DFT results

Task: estimate the r²SCAN result for monoclinic C1 O8 Si3 (space group C2).
Answer: formation energy -2.46 eV/atom

Task: estimate the rSCAN result for trigonal C5 Ge3 Si5 Sn3 (space group P3m1) (remark: doubtful: it includes the strain energy of another functional's geometry).
Answer: formation energy 0.42 eV/atom

Q: What does revTPSS give for orthorhombic Nb1 Si8 Ti1 V2 (space group Pmm2) (remark: doubtful: it includes the strain energy of another functional's geometry)?
A: The formation energy is -0.52 eV/atom.

Task: estimate the PW91 result for monoclinic Co2 Hf1 Pd1 Si4 (space group Pm) (remark: doubtful: it includes the strain energy of another functional's geometry).
Answer: formation energy -0.41 eV/atom